DFT results

compound & space group & observed & theory & result \\
\hline
Li$_{2}$Ti$_{2}$WOF$_{14}$ & I4$_{1}$/a & - & r2SCAN+rVV10 & absolute Raman efficiency of the dominant line at wavenumbers greater than 50 cm⁻¹ 78.5 10⁻⁹ per cm and steradian; total Raman scattering efficiency above 50 cm⁻¹ (excluding LO modes) 346.9 10⁻⁹ per cm and steradian; area of the most intense Raman band as a percentage of the total spectral area 23 %; maximum phonon frequency ω$_{max}$ at the Gamma point (no NAC) 1010 cm⁻¹ \\
LiSmS$_{2}$ & P6$_{3}$mc & - & perturbation theory for the Raman spectrum (PBEsol, on vdW-DF-cx's modes) & absolute Raman efficiency of the dominant line at wavenumbers greater than 50 cm⁻¹ 863.4 10⁻⁹ per cm and steradian; total Raman scattering efficiency above 50 cm⁻¹ (excluding LO modes) 1427.6 10⁻⁹ per cm and steradian; area of the most intense Raman band as a percentage of the total spectral area 60 % \\
niobium(V) oxide (Nb$_{2}$O$_{5}$) & C2/m & highest zone-centre phonon = 995 cm⁻¹ (N, 298 K) & r2SCAN+rVV10 & absolute Raman efficiency of the dominant line at wavenumbers greater than 50 cm⁻¹ 733.7 10⁻⁹ per cm and steradian; total Raman scattering efficiency above 50 cm⁻¹ (excluding LO modes) 2989.1 10⁻⁹ per cm and steradian; area of the most intense Raman band as a percentage of the total spectral area 25 %; maximum phonon frequency ω$_{max}$ at the Gamma point (no NAC) 866 cm⁻¹ \\